crystal, symmetry, system, method, remark, result
the reactant complex of the gas-phase abstraction Ir(EtCp)(CO)2 + OH → Ir(cyclo[C(CHCH3)CHCHCHCH])(CO)2 + H2O, -, doublet, ωB97M-V//ωB97X-D3(BJ), not checked against measurements, ΔH(298 K) relative to separated reactants -64.7 kJ mol⁻¹
HfZrO4, P-1, "interstitial Pt, an ordered alloy, in the growth that favours it most, with chemical potentials relative to the elements of 0 eV for Pt", r2SCAN with HSE06 band edges, a lower state may be missing; not checked against measurements, E_form at the VBM (q = +2) -1.45 eV; E_form at the VBM (q = +1) 2.32 eV; E_form at the VBM (q = 0) 5.09 eV; E_form at the VBM (q = -1) 9.65 eV; E_form at the VBM (q = -2) 13.46 eV; midgap formation energy 3.93 eV
the reaction CH3NH2* → CH2NH2* + H* on Pt(111), -, -, rev-vdW-DF2, this method missed its lab check, "reaction barrier measured from the adsorbed reactant 1.07 eV; Ea,app (from the gas-phase reactant) -0.37 eV"
amorphous GaZnO_x (Ga/Zn = 5/1), -, "O atom (bonded to 1 Ga and 2 Zn; 2.98 Å from the defect) at an O vacancy with one H 2.9 Å away (charge -1; as H on metal; the missing O was bonded to 3 Ga; the metals nearest to the vacant site are Ga at 1.6 Å, Ga at 1.6 Å, Ga at 2.1 Å, Ga at 3.4 Å and Ga at 3.4 Å)", r²SCAN, such values missed their lab check; a learned potential made the glass; metals trap two of the electrons, C_Q (e²qQ/h) of ¹⁷O 5.20 MHz; η (EFG) 0.49